DFT results

GeGa3SbS7 (P3m1)
functional: rVV10
ΔHf: -0.51 eV/atom

Zn2GeHfO6 (#146), (0001) biaxial strain, ε = -0.8%
functional: PET-OMat-S+D3(BJ) (machine-learned potential)
strain energy: 1.693 meV atom⁻¹
mean biaxial stress (tension positive): -3.097 GPa

Li2TaNbO6 (I4mm), +1.5% biaxial strain in the (001) plane
functional: MS2
average volume per atom: 12.8 Å^3/atom

Na2NF (P-6m2), at 5 GPa
functional: PET-OMat-S (machine-learned potential)
average volume per atom: 13.3 Å^3/atom

YAgTi2O6 (#121)
functional: DFT (r2SCAN)
mass per unit volume: 5.751 g/cm3
mean nearest-neighbour distance: 2.049 Å
a-axis length: 5.342 Å
c-axis length: 7.862 Å
avg. NN distance at the Y site (4 neighbors): 2.305 Å

Na2Pb6BiSbO12 (#148)
functional: SevenNet-l3i5 (machine-learned potential)
remark: without LO-TO splitting
highest phonon wavenumber at q = 0 (without LO–TO splitting): 566 cm^-1

ZnTlGaO4 (R3m)
functional: SevenNet-l3i5+D3(BJ) (machine-learned potential)
min. optical phonon freq. at Γ (imag. as negative): 69.66 cm^-1

HfV2O6 (#5)
functional: DFT (PBEsol)
mass per unit volume: 3.441 g/cm3
mean nearest-neighbour distance: 1.785 Å
a-axis length: 10.22 Å
b: 5.595 Å
c-axis length: 6.353 Å
∠(a, c) of the conventional cell: 90.00 deg

HfSSe, sheet, +3.2% uniaxial strain along a shortest lattice vector
functional: DFT (PBE)
calculated Eg (direct): 1.421 eV

TaMoN2 (#156)
functional: DFT (LDA)
N(E) within ~0.2 eV of EF: 0.329 states/eV per atom

Cs2LiFeF6 (#164)
functional: SevenNet-0 (machine-learned potential)
bulk elastic modulus: 22 GPa

SnSi3 (#115), (001) biaxial strain, ε = +3%
functional: DFT (LDA)
strain energy: 15.89 meV atom⁻¹
mean biaxial stress (tension positive): 3.642 GPa

YInB2N4 (#47)
functional: DFT (PBEsol)
mass per unit volume: 5.544 g/cm3
mean nearest-neighbour distance: 2.175 Å
a-axis length: 3.129 Å
b: 4.379 Å
c-axis length: 6.151 Å
avg. NN distance at the B site (6 neighbors): 2.192 Å

Ti8CN7 (Cmmm), +3% biaxial strain in the (001) plane
functional: PW91
N(E) within ~0.4 eV of EF: 0.429 states/eV per atom

TiTaSnSe6 (P3m1), at 4 GPa
functional: PBE+D3(BJ)
N(E) within ~0.2 eV of EF: 0.341 states/eV per atom

rock-salt lead(II) selenide (#225)
functional: DFT (PBE)
remark: without LO-TO splitting
highest phonon wavenumber at q = 0 (without LO–TO splitting): 31 cm^-1
measured: zone-centre TO phonon = 44 cm⁻¹ (300 K)

TaNbCo3Ga (#187)
functional: DFT (LDA)
calculated energy band gap: 0.00 eV

Mg3InAlO6 (#160)
functional: DFT (PBEsol)
CBM effective mass: 0.33 m0

CuY3S3TeSe (#174)
functional: rSCAN
remark: doubtful: it includes the strain energy of another functional's geometry
ΔHf: -1.47 eV/atom

Sc2BN3 (#164)
functional: SevenNet-0 (machine-learned potential)
average volume per atom: 8.9 Å^3/atom

Al2NP (#160), +0.5% strain applied along the [11-20] axis
functional: PBE+D3
average volume per atom: 15.1 Å^3/atom

In4Al2N3P3 (#8)
functional: SCAN
N(E) within ~0.4 eV of EF: 0.089 states/eV per atom

rock-salt indium(III) phosphide
functional: DFT (LDA)
ΔHf: -0.04 eV/atom
measured: InP (F-43m): formation enthalpy = -88.7 kJ/mol (298 K)

Al3P2As (#156)
functional: LDA (VWN)
calculated Eg (direct): 2.396 eV